[r2SCAN molecular dynamics] reconstructed bare monoclinic HfO₂(001) with 2.8 nm⁻² of O sites then each taken by 2 Cl, recoil ejection of Hf from the surface, kick along the outward normal to the Hf atom, which has 4 Hf-O and 2 Hf-Cl bonds to the surface and lies 3.39 Å below the highest atom, 1.06 nm² cell at 0 K, one trajectory after a recoil of 15.22 eV, the departing fragment being the kicked atoms with any ligands that hung on them, less any that have broken away (remark: may be off, as the trajectory didn't conserve energy well): surface-ward force on the departing fragment at 192.31 fs = 1.37 eV/Å, surface-ward force on the departing fragment at 291.3 fs = -4.42 eV/Å, surface-ward force on the departing fragment at 354.3 fs = -1.49 eV/Å, surface-ward force on the departing fragment at 405.3 fs = 3.97 eV/Å, surface-ward force on the departing fragment at 483.82 fs = 0.66 eV/Å, surface-ward force on the departing fragment at 549.82 fs = -0.08 eV/Å